[PBEsol on r2SCAN+rVV10 geometries] La/Li-substituted SrZrO3 in the perovskite structure (1 Sr-site La and 1 Sr-site Li per 8 f.u.), lowest arrangement found, stress-free, space group Pm, pseudocubic axes a ≤ b ≤ c (remark: not checked against measurements): mean Born effective charge Z*aa of Sr = 2.44 e, average Born dynamical charge of Sr along b = 2.47 e, mean Z*cc(Sr) = 2.55 e, mean Born effective charge Z*aa of La = 4.34 e, average Born dynamical charge of La along b = 3.91 e, mean Z*cc(La) = 3.80 e
[PBEsol on r2SCAN+rVV10 geometries] periodic (001) heterostructure of alternating SrTiO3 and SrHfO3 perovskite layers, 3 and 1 cation planes in turn, stress-free, space group Pc, pseudocubic axes a ≤ b (remark: not checked against measurements; its symmetry isn't settled): mean Born effective charge Z*aa of Sr = 2.53 e, average Born dynamical charge of Sr along b = 2.53 e, mean Z*cc(Sr) = 2.58 e, mean Born effective charge Z*aa of Ti = 6.63 e, average Born dynamical charge of Ti along b = 6.63 e, mean Z*cc(Ti) = 6.60 e